Calculated properties

At the PBE+D3 level, tetragonal Sb2S2Te [I4/mmm, tetragonal] (remark: doubtful) shows a density of states within about 0.2 eV of the Fermi level of 0.150 states/eV per atom.